Calculated properties

| formula | symmetry | theory | result | expt. |
|---|---|---|---|---|
| L21 Co$_{2}$MnSb | - | DFT-r2SCAN | shear modulus 89 GPa; E-modulus 231 GPa | - |
| Al$_{12}$Cd$_{4}$Mg$_{13}$ | I$\bar{4}$3m | DFT-PBEsol | shear modulus 25 GPa; E-modulus 65 GPa | - |
| CdH$_{6}$N$_{2}$O$_{6}$P$_{2}$ | P2$_{1}$ | DFT-HSE06 | calculated band gap E$_{g}$ 6.14 eV | - |
| V2O5 | P21/m | r2SCAN+rVV10 | ΔH$_{f}$ -2.46 eV per atom | V2O5 (Pmmn): formation enthalpy -1562 kJ/mol (298 K) |